Simulation summary

We ran DFT-r2SCAN on a Zn atom (neighbours O at 1.97, 1.98, 2.07 and 2.10 Å; nearest metal Ga at 2.83 Å; 4.38 Å from the defect) at an O vacancy (charge +1; the missing O was bonded to 1 In, 1 Ga and 2 Zn; nearest metals Ga at 1.6 Å, Zn at 2.1 Å, In at 2.3 Å, Zn at 2.7 Å and Ga at 3.4 Å) in a-InGaZnO4 obtained at a quenching rate of 270 K ps⁻¹ (remark: not checked against measurements; a learned potential made the glass; the structure isn't a minimum in HSE06; the isotropic part lacks core polarization; this form is never the stable one in HSE06) and found that its isotropic ⁶⁷Zn hyperfine coupling constant is 10.6 MHz, its zinc-67 principal hyperfine parameter A of smallest magnitude is 10.2 MHz, its principal ⁶⁷Zn HFCC (middle in magnitude) is 10.6 MHz and its largest-magnitude ⁶⁷Zn A-tensor principal component is 10.8 MHz. We ran DFT-r2SCAN on a Zn atom (neighbours O at 1.88, 1.93 and 2.00 Å; nearest metal Zn at 2.63 Å; 1.56 Å from the defect) at an O vacancy holding one H (charge 0; as H on metal; the missing O was bonded to 1 Ga and 3 Zn; nearest metals Zn at 1.6 Å, Zn at 1.7 Å, Zn at 1.8 Å, Zn at 3.5 Å and Zn at 3.5 Å) in amorphous In-Ga-Zn-O (In:Ga:Zn = 1:3:6) (remark: not checked against measurements; a learned potential made the glass; the isotropic part lacks core polarization; this form is never the stable one in HSE06) and found that its isotropic ⁶⁷Zn hyperfine coupling constant is 52.4 MHz, its zinc-67 principal hyperfine parameter A of smallest magnitude is 39.4 MHz, its principal ⁶⁷Zn HFCC (middle in magnitude) is 48.9 MHz and its largest-magnitude ⁶⁷Zn A-tensor principal component is 68.9 MHz. When a Zn atom (neighbours O at 1.93, 1.93 and 1.99 Å; nearest metal Zn at 2.53 Å; 2.21 Å from the defect) at an O vacancy (charge +1; the missing O was bonded to 5 Zn; nearest metals Zn at 2.2 Å, Zn at 2.2 Å, Zn at 2.3 Å, Zn at 2.4 Å and Zn at 2.7 Å) in amorphous gallium-zinc oxide (1:5 Ga:Zn) is calculated with DFT-r2SCAN (remark: not checked against measurements; a learned potential made the glass; it may ionize in a larger cell; the isotropic part lacks core polarization; this form is never the stable one in HSE06), the isotropic ⁶⁷Zn hyperfine coupling constant is 128 MHz, the zinc-67 principal hyperfine parameter A of smallest magnitude is 118 MHz, the principal ⁶⁷Zn HFCC (middle in magnitude) is 122 MHz and the largest-magnitude ⁶⁷Zn A-tensor principal component is 144 MHz. When a Zn atom (neighbours O at 1.96, 1.97, 1.99 and 2.06 Å; nearest metal Zn at 3.03 Å; 4.07 Å from the defect) at an O vacancy (charge +1; the missing O was bonded to 1 In, 1 Ga and 1 Zn; nearest metals In at 1.9 Å, Zn at 2.2 Å, Ga at 2.8 Å, Zn at 3.1 Å and Zn at 3.3 Å) in amorphous In-Ga-Zn-O (In:Ga:Zn = 1:1:4) is calculated with LAK on r2SCAN geometries (remark: not checked against measurements; a learned potential made the glass; it may ionize in a larger cell; the isotropic part lacks core polarization; this form is never the stable one in HSE06), the isotropic ⁶⁷Zn hyperfine coupling constant is 19.2 MHz, the zinc-67 principal hyperfine parameter A of smallest magnitude is 18.8 MHz, the principal ⁶⁷Zn HFCC (middle in magnitude) is 18.8 MHz and the largest-magnitude ⁶⁷Zn A-tensor principal component is 19.9 MHz. We ran DFT-r2SCAN on a Zn atom (neighbours O at 1.93, 1.94, 1.95 and 2.05 Å; nearest metal Zn at 2.86 Å; 5.04 Å from the defect) at an O vacancy (charge +1; the missing O was bonded to 2 Ga and 1 Zn; nearest metals Ga at 1.8 Å, Zn at 2.1 Å, Ga at 2.6 Å, Zn at 3.2 Å and Ga at 3.5 Å) in amorphous gallium-zinc oxide (1:1 Ga:Zn) (remark: not checked against measurements; a learned potential made the glass; the isotropic part lacks core polarization; this form is never the stable one in HSE06) and found that its isotropic ⁶⁷Zn hyperfine coupling constant is 13.7 MHz, its zinc-67 principal hyperfine parameter A of smallest magnitude is 12.1 MHz, its principal ⁶⁷Zn HFCC (middle in magnitude) is 13.1 MHz and its largest-magnitude ⁶⁷Zn A-tensor principal component is 15.9 MHz. When a Zn atom (neighbours O at 1.93, 1.99, 2.00 and 2.04 Å; H at 1.82 Å; nearest metal Zn at 2.86 Å; 1.82 Å from the defect) at interstitial H (charge 0; as H on metal; nearest metals Zn at 1.7 Å, Zn at 1.8 Å, Zn at 2.1 Å, Zn at 3.0 Å and Zn at 3.1 Å) in amorphous In-Zn oxide (In:Zn = 1:5) is calculated with DFT-r2SCAN (remark: a learned potential made the glass; the structure isn't a minimum in HSE06; the isotropic part lacks core polarization; this form is never the stable one in HSE06), the isotropic ⁶⁷Zn hyperfine coupling constant is -43.7 MHz, the zinc-67 principal hyperfine parameter A of smallest magnitude is -30.2 MHz, the principal ⁶⁷Zn HFCC (middle in magnitude) is -42.5 MHz and the largest-magnitude ⁶⁷Zn A-tensor principal component is -58.3 MHz. When a Zn atom (neighbours O at 1.95, 1.95, 1.96 and 1.97 Å; H at 1.94 Å; nearest metal Ga at 3.07 Å; 1.94 Å from the defect) at interstitial H (charge 0; as H on metal; nearest metals Zn at 1.9 Å, Ga at 2.7 Å, Ga at 3.0 Å, Ga at 3.2 Å and Zn at 3.4 Å) in amorphous In-Ga-Zn oxide (In:Ga:Zn = 1:2:1) is calculated with HSE06 on r2SCAN geometries (remark: a learned potential made the glass; the structure isn't a minimum in HSE06; the isotropic part lacks core polarization; this form is never the stable one in HSE06), the isotropic ⁶⁷Zn hyperfine coupling constant is -35.9 MHz, the zinc-67 principal hyperfine parameter A of smallest magnitude is -26.4 MHz, the principal ⁶⁷Zn HFCC (middle in magnitude) is -37.8 MHz and the largest-magnitude ⁶⁷Zn A-tensor principal component is -43.4 MHz. We ran DFT-r2SCAN on a Zn atom (neighbours O at 1.96, 2.00, 2.04 and 2.06 Å; nearest metal In at 2.77 Å; 1.62 Å from the defect) at an O vacancy (charge +1; the missing O was bonded to 2 In, 1 Ga and 1 Zn; nearest metals Zn at 1.6 Å, In at 1.9 Å, In at 2.4 Å, Ga at 2.6 Å and Ga at 3.7 Å) in amorphous In-Ga-Zn-O (In:Ga:Zn = 2:3:1) (remark: not checked against measurements; a learned potential made the glass; it may ionize in a larger cell; the isotropic part lacks core polarization; this form is never the stable one in HSE06) and found that its isotropic ⁶⁷Zn hyperfine coupling constant is 48.5 MHz, its zinc-67 principal hyperfine parameter A of smallest magnitude is 43.8 MHz, its principal ⁶⁷Zn HFCC (middle in magnitude) is 46.2 MHz and its largest-magnitude ⁶⁷Zn A-tensor principal component is 55.4 MHz. When a Zn atom (neighbours O at 1.95, 2.10 and 2.16 Å; nearest metal Ga at 2.85 Å; 3.02 Å from the defect) with the most spin in its sphere at an O vacancy holding one H (charge 0; as H on metal; the missing O was bonded to 1 Ga and 3 Zn; nearest metals Ga at 1.8 Å, Zn at 2.1 Å, Zn at 2.2 Å, Zn at 3.0 Å and Ga at 3.3 Å) in amorphous gallium-zinc oxide (1:2 Ga:Zn) is calculated with HSE06 on r2SCAN geometries (remark: not checked against measurements; a learned potential made the glass; the isotropic part lacks core polarization; this form is never the stable one in HSE06), the isotropic ⁶⁷Zn hyperfine coupling constant is 688 MHz, the zinc-67 principal hyperfine parameter A of smallest magnitude is 676 MHz, the principal ⁶⁷Zn HFCC (middle in magnitude) is 677 MHz and the largest-magnitude ⁶⁷Zn A-tensor principal component is 710 MHz. When a Zn atom (neighbours O at 1.96, 1.98, 2.00 and 2.14 Å; H at 1.72 Å; nearest metal In at 3.06 Å; 1.72 Å from the defect) at interstitial H (charge 0; as H on metal; nearest metals Zn at 1.7 Å, Zn at 1.9 Å, Zn at 2.5 Å, Zn at 3.1 Å and Zn at 3.1 Å) in amorphous indium-zinc oxide (1:1 In:Zn) is calculated with HSE06 on r2SCAN geometries (remark: a learned potential made the glass; the structure isn't a minimum in HSE06; the isotropic part lacks core polarization; this form is never the stable one in HSE06), the isotropic ⁶⁷Zn hyperfine coupling constant is -36.8 MHz, the zinc-67 principal hyperfine parameter A of smallest magnitude is -20.0 MHz, the principal ⁶⁷Zn HFCC (middle in magnitude) is -39.6 MHz and the largest-magnitude ⁶⁷Zn A-tensor principal component is -50.9 MHz. We ran DFT-r2SCAN on a Zn atom (neighbours O at 1.88, 1.93 and 2.26 Å; H at 1.67 and 1.69 Å; nearest metal Ga at 2.78 Å; 1.67 Å from the defect) at an O vacancy holding two H (charge +1; as two H on metals; the missing O was bonded to 1 In and 3 Zn; nearest metals Zn at 1.8 Å, Zn at 2.1 Å, In at 2.1 Å, Zn at 2.6 Å and Zn at 3.5 Å) in amorphous In-Ga-Zn-O (In:Ga:Zn = 1:1:2) (remark: a learned potential made the glass; the isotropic part lacks core polarization; this form is never the stable one in HSE06) and found that its isotropic ⁶⁷Zn hyperfine coupling constant is -59.0 MHz, its zinc-67 principal hyperfine parameter A of smallest magnitude is -46.2 MHz, its principal ⁶⁷Zn HFCC (middle in magnitude) is -52.6 MHz and its largest-magnitude ⁶⁷Zn A-tensor principal component is -78.2 MHz. When a Zn atom (neighbours O at 1.90, 1.97 and 1.99 Å; H at 1.70 Å; nearest metal Zn at 2.85 Å; 1.7 Å from the defect) at interstitial H (charge 0; as H on metal; nearest metals Zn at 1.6 Å, Zn at 1.7 Å, Zn at 2.8 Å, In at 2.9 Å and Zn at 3.4 Å) in amorphous indium-zinc oxide (1:3 In:Zn) is calculated with LAK on r2SCAN geometries (remark: a learned potential made the glass; the structure isn't a minimum in HSE06; the isotropic part lacks core polarization; this form is never the stable one in HSE06), the isotropic ⁶⁷Zn hyperfine coupling constant is -16.5 MHz, the zinc-67 principal hyperfine parameter A of smallest magnitude is -7.0 MHz, the principal ⁶⁷Zn HFCC (middle in magnitude) is -16.9 MHz and the largest-magnitude ⁶⁷Zn A-tensor principal component is -25.5 MHz.